formula; system; method; remark; log₁₀ of the second-order rate constant (cm³ molecule⁻¹ s⁻¹) in the infinite-pressure limit at 100 °C; log₁₀ of the second-order rate constant (cm³ molecule⁻¹ s⁻¹) in the infinite-pressure limit at 200 °C; log₁₀ of the second-order rate constant (cm³ molecule⁻¹ s⁻¹) in the infinite-pressure limit at 300 °C; log₁₀ of the second-order rate constant (cm³ molecule⁻¹ s⁻¹) in the infinite-pressure limit at 400 °C
homogeneous gas-phase protolytic reaction between MoO2(CH3O)Cl and CH3OH producing MoO2(CH3O)2 and HCl; -; transition-state theory with Eckart tunneling on r2SCAN-D4//ωB97X-D3(BJ); the same calculation in ωB97M-V missed its lab check on rates; -16.9; -16.5; -16.1; -15.9
the gas-phase reaction RuCp2 + Si(NH2)(OSiH3)3 → Ru(NH2)Cp + Si(OSiH3)3(cyclo[CHCHCHCHCH]); "second reactant: a molecular model of an amino group on oxide; surface modeled: silicon oxynitride"; transition-state theory with Eckart tunneling on r2SCAN-D4//ωB97X-D3(BJ); "not checked against measurements; another of the model's groups binds in the highest saddle, which may lie too low"; -53.9; -44.6; -39.7; -36.4